| Formula | Case | Method | Remark | Result |
|---|---|---|---|---|
| amorphous In-Ga oxide (In:Ga = 1:5) | Ga atom (bonded to 4 O; 3.38 Å from the defect) at an O vacancy holding one H (charge -1; as H on metal; the missing O was bonded to 1 In and 2 Ga; nearest metals Ga at 1.4 Å, Ga at 1.6 Å, In at 2.4 Å, Ga at 2.9 Å and Ga at 3.4 Å) | HSE06 on r²SCAN geometries | such values missed their lab check; a learned potential made the glass; metals trap two of the electrons, and in HSE06 such forms are almost never as stable as charge +1 | quadrupole interaction constant C_Q of the ⁷¹Ga nucleus 11.9 MHz |
| surface-fluorinated β-Ga2O3(010), 11.6 F nm⁻² | ligand transfer F* + SiF3Cl → Cl* + SiF4, which hands Cl to a top Ga atom (originally bonded to 3 F and 2 O), surface area of 1.37 nm² per cell | transition-state theory on rev-vdW-DF2//r²SCAN+rVV10 | r2SCAN+rVV10 missed its lab check on barriers; the barrier may be largely the molecule's release from another site; the surface is metastable, as it has a lower form | log10 of the pseudo-first-order rate constant in s⁻¹ per free site, from the gas at 1 Torr and 150 °C 0.5; log10 of the pseudo-first-order rate constant in s⁻¹ per free site, from the gas at 1 Torr and 250 °C 0.4; log10 of the pseudo-first-order rate constant in s⁻¹ per free site, from the gas at 1 Torr and 350 °C 0.3; log10 k_ads→TS (s⁻¹) at 150 °C, adsorbed state as reactant 7.3; log10 k_ads→TS (s⁻¹) at 250 °C, adsorbed state as reactant 8.3; log10 k_ads→TS (s⁻¹) at 350 °C, adsorbed state as reactant 9.0 |